Calculated properties

Zr8OsRu (space group P-1, triclinic), +0.8% uniaxial strain along [001] by PET-OMat-S (machine-learned potential) -> strain energy per atom 0.562 meV atom⁻¹, applied uniaxial stress (σ > 0 for tension) 1.063 GPa
Ir2Co8NiPt (space group C2) by DFT-r2SCAN -> net magnetic moment μ 1.42 μB/atom
LaSc3As4 (space group Cmmm, orthorhombic), on the lattice of LaY3As4 by DFT-r2SCAN -> calculated Eg 0.00 eV
PtCuZn4 (space group C2/m, monoclinic) by DFT-r2SCAN -> ρ_calc 10.62 g/cm3, ⟨dNN⟩ 2.635 Å, unit cell dimension a 8.567 Å, length of lattice vector b 3.668 Å, lattice parameter c 5.465 Å, lattice angle β of the conventional cell 108.8 °
In4N2AsSb (space group Pmm2, orthorhombic) by DFT-r2SCAN -> formation energy from the elements 0.08 eV atom⁻¹
AgHS (space group Aem2, orthorhombic) by PBEsol+D3(BJ) -> calculated Eg 1.60 eV
Pt3PdGe4 (space group Pm, monoclinic), on the lattice of Pt3NiGe4 by PET-OMat-S (machine-learned potential) -> incompressibility 168 GPa
rhombohedral potassium niobium oxide, -3% biaxial strain in the (11-20) plane by DFT (LDA) -> electron effective mass m* 0.40 mₑ
C4H12Cl2PtS2 (space group P2_1/c, monoclinic) by SCAN -> electron effective mass m* 1.32 mₑ
Pd4In2SnSb (space group Pm) by DFT-HSE06 -> volume per atom 19.3 Å³/atom
Na2BrI (space group R-3m), P2/m order with 50% unlike pairs by MACE-MPA-0 (machine-learned potential) -> energy difference ΔE with respect to the R-3m ordered configuration 0.000 meV atom⁻¹
Mo4AlRuN2 (space group P-6m2, hexagonal), -0.5% uniaxial strain along [11-20] by DFT-r2SCAN -> lattice parameter c 14.61 Å, ρ_calc 8.896 g/cm3, ⟨dNN⟩ 2.304 Å, shortest N nearest-neighbour distance 2.139 Å, longest N–X distance (X = first-shell neighbor) 2.190 Å, mean transverse strain ε_trans 0.198 %